First-principles data

TiGeO4 (Immm) by DFT (LDA) (remark: doubtful: the cell and its end members may not have kept one structure) → formation energy referenced to the I4/mmm phases of TiO$_{2}$ and GeO$_{2}$ -33.36 meV atom⁻¹
TiGe3O8 (Imm2) by r2SCAN+rVV10 (remark: doubtful: it includes the strain energy of another functional's geometry) → formation energy referenced to the I4/mmm phases of TiO$_{2}$ and GeO$_{2}$ 34.08 meV atom⁻¹
Ti$_{3}$GeO$_{8}$ (Imm2, #44) by DFT (LDA) (remark: doubtful: the cell and its end members may not have kept one structure) → formation energy referenced to the I4/mmm phases of TiO$_{2}$ and GeO$_{2}$ -21.70 meV atom⁻¹